With PBE, we obtain for Na2Ta2S5O (I4/mmm) (remark: doubtful: it includes the strain energy of another functional's geometry) an E_mix (ref. NaTaO3 and NaTaS3, both Pm-3m) of 26.80 meV atom⁻¹. With SevenNet-l3i5 (machine-learned potential), we obtain for NaTaS2O (P4/mmm) (remark: doubtful: the cell and its end members may not have kept one structure) an E_mix (ref. NaTaO3 and NaTaS3, both Pm-3m) of 8.813 meV atom⁻¹. With LDA, we obtain for NaTaSO2 (P4/mmm) (remark: doubtful: the cell and its end members may not have kept one structure) an E_mix (ref. NaTaO3 and NaTaS3, both Pm-3m) of -9.905 meV atom⁻¹.